Computed values

When Fe3Al2Ge [P-3m1, No. 164] is calculated with r²SCAN (remark: doubtful; without LO-TO splitting), the top optical phonon is 377 cm-1. We ran DFT-LDA on GeSSe [I212121, No. 24] (remark: doubtful: it relaxed to a cell whose proportions differ from the given one's by over 8%; without LO-TO splitting) and found that its top optical phonon is 388 cm-1. When NaIrTe2 [P63/mmc] (+1.5% biaxial strain in the (0001) plane, other dimensions held) is calculated with GGA-PBEsol (remark: without LO-TO splitting), the top optical phonon is 177 cm-1. When Ta3Hg [Pm-3n, No. 223] is calculated with SevenNet-l3i5 (machine-learned potential) (remark: without LO-TO splitting), the top optical phonon is 173 cm-1. We ran PET-OMat-S (machine-learned potential) on CrSbF6 [R-3] (+1.5% shear strain between [1-100] and [0001]) (remark: without LO-TO splitting) and found that its top optical phonon is 541 cm-1. We ran GGA-PBEsol on Ca3NbO4 [P2/c, No. 13] (at the lattice parameters of Ca3VO4) (remark: without LO-TO splitting) and found that its top optical phonon is 494 cm-1. When YZrPb [P4/nmm, No. 129] is calculated with r²SCAN (remark: without LO-TO splitting), the top optical phonon is 210 cm-1. When Sc2AgIn [Fm-3m, No. 225] is calculated with GGA-PBEsol (remark: without LO-TO splitting), the top optical phonon is 201 cm-1. We ran r²SCAN on AgSn2Te3 [Immm] (remark: without LO-TO splitting) and found that its top optical phonon is 119 cm-1. We ran GGA-PBEsol on LaCuSi [P63/mmc] (on the lattice of LaZnSi) (remark: without LO-TO splitting) and found that its top optical phonon is 278 cm-1. When InSbS3 [Pmn21, No. 31] (at the lattice parameters of BiSbS3) is calculated with r2SCAN+D3(BJ) (remark: doubtful: a control may not isolate what it is meant to, or may not be quite as described; without LO-TO splitting), the top optical phonon is 353 cm-1. When Li3H3I2ClBr3 [Cm] is calculated with GGA-PBEsol (remark: without LO-TO splitting), the top optical phonon is 2383 cm-1.